First-principles data

formula & space group & system & theory & result & experiment \\
\hline
orthorhombic SnGe2Si5 & Pmm2, no. 25 & -2.4% isotropic strain within the (100) plane & PET-OMat-S (machine-learned potential) & E(ε) − E(0) 13.34 meV per atom; average in-plane stress (tensile positive) -3.887 GPa & - \\
tetragonal YInSbAsO8 & I-4m2, no. 119 & - & TASK & effective mass of electrons 0.40 m0 & - \\
MgHfZn2 & Fm-3m & - & BEEF-vdW & volume per atom 17.8 Å^3/atom & - \\
Ba2VO4 & I4/mmm & - & HSE03 & calculated E_gap 1.87 eV & - \\
tetragonal Ta2CoRu5 & I4/mmm, no. 139 & - & DFT-PBEsol & DOS near EF (about ±0.4 eV) 1.103 states/eV per atom; polycrystalline shear modulus in the Voigt-Reuss-Hill approximation 137.6 GPa; Young's modulus (Voigt–Reuss–Hill average) 357.7 GPa; highest phonon frequency at q = 0 for the cell used in the calculation 255.1 1/cm; mixing energy relative to TaCo3 and TaRu3 in the Pm-3m structure 18.53 meV per atom; Voigt-Reuss-Hill Poisson ratio ν_VRH 0.300 & - \\
rhombohedral Pt3Se4S4 & R3, no. 146 & - & GFN1-xTB (tight binding) & calculated E_gap 0.00 eV & - \\
trigonal K2SnCl6 & P-3m1, no. 164 & - & PET-MAD-S 1.6 (machine-learned potential) & formation enthalpy -1.70 eV per atom & K2SnCl6 (Fm-3m): formation enthalpy -1518 kJ/mol (single crystal, 298 K) \\
hexagonal Ti2Ge & P-62m, no. 189 & - & DFT-PBEsol & DOS near EF (about ±0.2 eV) 0.598 states/eV per atom & - \\